rhombohedral ZnInGaO₄ (R3m, no. 160), Sb_Zn, orientationally averaged, ordered configuration, +1 charge state, without scattering by free carriers
functional: r²SCAN + T-matrix and Boltzmann transport
remark: this method missed its lab check on dopants that give free carriers; the defect's scattering is probably a little low; the real, disordered material conducts heat much less well
defect density threshold for 10% suppression of κ_ph at T = 300 K: 3.6e+18 per cm³
defect density threshold for 50% suppression of κ_ph at T = 300 K: 1e+20 per cm³

OH-terminated amorphous Al₂O₃ (7.2 OH nm⁻²), reaction O-H* + HfI4 → O-HfI3* + HI, 1.11 nm² periodic slab model
functional: HSE06-D3(BJ)//r²SCAN+rVV10
remark: not checked against measurements; one patch of a glass that a learned potential made; other bonds change too; the slab has a lower form
reaction energy to the adsorbed products, relative to the separated reactants: -1.86 eV
overall reaction energy, separated reactants to separated products: -1.23 eV
byproduct desorption energy, E_des: 0.63 eV

cubic Al (Fm-3m, no. 225), freestanding 2.11-nm-diameter nanowire oriented along the [100] direction, 88-atom repeat unit
functional: r2SCAN
N(E_F): 0.374 states/(eV atom)

bare Ru(0001), (1-ethyl-1,4-cyclohexadiene)(ethylbenzene)ruthenium adsorbed on a full inhibitor layer of bis(dimethylamino)dimethylsilane (bound by SiMe2(NMe2)2 → SiC6H17N2* + ½ H2; 1.9 per nm²), 1.57 nm² cell, gas at 10 Pa
functional: transition-state theory on optB88-vdW//r²SCAN+rVV10
remark: not checked against measurements; with estimated vibrations
log10 θ_eq of the intact molecule at 250 °C, neglecting reactions: -6.6